Simulation summary

formula; symmetry; case; method; remark; substitution energy E_sub [eV]
A15 W; -; substitutional Cd (14-fold site), 1-in-32 replacement; optB86b-vdW; doubtful: it includes the strain energy of another functional's geometry; 2.7
CuSr2; No. 140; Ni-on-Cu substitution, 1-in-8 replacement; HSE; -; 0.4
Pb2TiNbO6; P4/mmm; Bi substituting for Pb, 1 in 8; PET-OMat-S (machine-learned potential); -; 1.5
PtTe; No. 166; Al-on-Pt substitution, 1-in-14 replacement; HSE06+D3(BJ); -; 0.5
5H-AlCaSi; -; Ge-on-Si substitution (site 3 of 3), 1-in-20 replacement; GGA-PBEsol; -; -0.2
La6Sn2NO; Fm-3m; C substituting for N, 1 in 4; WC; doubtful: it includes the strain energy of another functional's geometry; 3.1
Sr2Pd2In3; C2/m; Cd substituting for In (4-fold site), 1 in 12; r2SCAN+SOC; doubtful: it includes the strain energy of another functional's geometry; 0.4
stannite-type SnZnCu2S4; -; Ag-on-Cu substitution, 1-in-10 replacement; GGA-PBEsol; -; 0.5
CuAg2SbS4; No. 121; Cl-on-S substitution, 1-in-16 replacement; DFT-LDA; doubtful: it includes the strain energy of another functional's geometry; -0.9
Bi3AsS6; Cmc21; Se substituting for S (next to 1 As and 3 Bi), 1 in 24; BEEF-vdW; doubtful: it includes the strain energy of another functional's geometry; 0.0
VTi3HfN5; No. 160; Fe-on-vanadium substitution, 1-in-4 replacement; optB88-vdW; doubtful: it includes the strain energy of another functional's geometry; 2.3
Ni3Pt4Mo; No. 12; Cu-on-Ni substitution (next to 4 Mo and 8 Pt), 1-in-12 replacement; r2SCAN+rVV10; doubtful: it includes the strain energy of another functional's geometry; 0.2